single gas-phase pair of neutral C and Pd atoms, projectile: C, target: Pd at rest, energy: lab frame, scattering: classical, potential: repulsive part, state: lowest found by scalar-relativistic r2SCAN (remark: not checked against measurements) => nuclear stopping cross section per target atom at a projectile energy of 111 eV 47.2 eV Å², nuclear stopping cross section per target atom at a projectile energy of 334 eV 87.6 eV Å², nuclear stopping cross section per target atom at a projectile energy of 1113 eV 143 eV Å², nuclear stopping cross section per target atom at a projectile energy of 3339 eV 189 eV Å²